According to PBEsol, the sodium magnesium chloride Na2MgCl4 in Cmmm has an ε∞ (isotropic average) of 2.516 and an isotropically averaged refractive index n(λ → ∞) of 1.586. Experimentally, Na2MgCl4 (Pbam) has a refractive index of 1.579 (at 589 nm, least principal value).

At the MACE-MPA-0+D3(BJ) (machine-learned potential) level, SbH in Aem2 shows a mean atomic volume of 20.4 Å3/atom.

According to LAK, the titanium carbide Ti2C in Pbcn has a formation energy of -0.66 eV per atom.

At the HSEsol+SOC level, the calcium iridium aluminum silicide Ca3IrAl3Si2 in P-62m shows a calculated Eg of 0.00 eV.

At the r2SCAN+SOC level, the Hf-Zr-Rh compound Hf2ZrRh in P4/mmm (-1.6% uniaxial strain along [110]) shows a calculated Eg of 0.00 eV.

At the r2SCAN+D3(BJ) level, Rb2BiSbO4 in C2 shows an electron effective mass of 0.78 m0.

According to r²SCAN, the magnesium scandium oxide MgSc2O in R3m has a lattice parameter a of 3.225 Å, a c of 23.17 Å, a volumetric mass density of 3.109 g/cc and a mean nearest-neighbour distance of 2.466 Å.

At the r²SCAN level, the indium tantalum oxide InTaO4 in C2/m shows a calculated Eg of 4.12 eV.

According to PET-OMAD-S (machine-learned potential), Ta6AgPd3 in Amm2 (on the lattice of Ta6AgAu3) has a lowest zone-centre optic mode frequency (negative when imaginary) of 43.19 cm⁻¹.

According to LDA, CdSnS3 in R-3 has an incompressibility of 73 GPa.

At the r2SCAN+D3(BJ) level, GeSeSO8 in Cm (remark: doubtful) shows a lattice parameter a of 9.281 Å and a cell length b of 6.949 Å.

At the HSE06 level, the Mn-Fe-Ni compound MnFe2Ni3 in P4/mmm (remark: doubtful) shows a mean atomic volume of 12.4 Å3/atom.

At the rigid-ion Morse (force field) level, Mg2TiO4 in Pbam shows a mean atomic volume of 10.4 Å3/atom.

At the PET-OMat-S (machine-learned potential) level, the indium copper antimonide InCuSb in F-43m shows an incompressibility of 61 GPa.

According to r²SCAN, L12 TiAl3 in Pm-3m (remark: doubtful: two programs disagree under PBEsol) has a resistivity ρ at 300 K of 10.8 uOhm cm. When TiAl3 (phase not stated) is measured, the resistivity is 16.5 μΩ cm (fused sample).

At the PBEsol level, MoGeO2 in R-3m (-3% uniaxial strain along [11-20]) shows a density of states within about 0.2 eV of the Fermi energy of 0.336 states/eV per atom, a mean magnitude of the group velocity on the Fermi surface of 6.101 10⁵ m/s and a uniaxial normal stress (compression negative) of -7.684 GPa.